Q: What does r²SCAN+rVV10 give for Ba3ZrS5 (I4/mcm)?
A: The m* of holes parallel to the (001) plane is 1.7 m0 and the hole effective mass along [001] is 0.41 m0.

Q: What does r²SCAN+rVV10 give for C10H12ClN3O3S (#9)?
A: The m*h (3° off [101]) is 3.0 m0, the mh* (∥ b) is 6.2 m0 and the m*h (10° off [10−1]) is 22 m0.

Task: estimate the DFT (r2SCAN) result for Cu2HfSeS2 (#12).
Answer: mh* (∥ b) 0.62 m0, m*h (18° off [101]) 1.8 m0 and valence-band hole effective mass at an angle of 31° to c 42 m0

Q: What does r²SCAN+rVV10 give for TeSe4 (#9)?
A: The valence-band hole effective mass at an angle of 2° to c is 0.36 m0, the mh* (∥ b) is 1.7 m0 and the hole effective mass at 2° from the a* axis is 18 m0.